Compound	Symmetry	System	Theory	Remark	Result
wurtzite gallium(III) nitride	P6<sub>3</sub>mc	nitrogen-site arsenic neighboring nitrogen-site phosphorus, charge 0, atom: P with 4 Ga at 2.19 to 2.21 Å, part of the defect	PBEsol ΔSCF on r2SCAN geometries	such values missed their lab check, which had only other elements	P 2p XPS chemical shift vs. P on the Ga site (q = +2) -5.73 eV
ZB indium(III) phosphide	-	phosphorus-site vacancy neighboring hydrogen at an interstitial site, charge 0, atom: P with 4 In at 2.57 to 2.60 Å, 4.0 Å from the defect	PBEsol ΔSCF on r2SCAN geometries	such values missed their lab check, which had only other elements; one k-point can split like atoms by about 0.3 eV	binding-energy shift of the P 2p photoemission peak from its position in the defect-free material 0.11 eV